Computed values

ThPoO (P4/nmm) by r²SCAN+rVV10 => E_form -2.75 eV per atom
tetragonal La5MgCu4 (No. 123) by r²SCAN => E_form -0.11 eV per atom
orthorhombic TiNiSn (No. 62) by r²SCAN => E_form -0.35 eV per atom
tetragonal Ti10CuSb5 (No. 97) by r²SCAN => E_form -0.55 eV per atom